Computed values

* InAl3 [I4/mmm]: GGA-PBEsol lattice constant a 4.231 Å, lattice constant c 8.328 Å, density 4.361 g/cm³, mean distance to the nearest neighbour 2.968 Å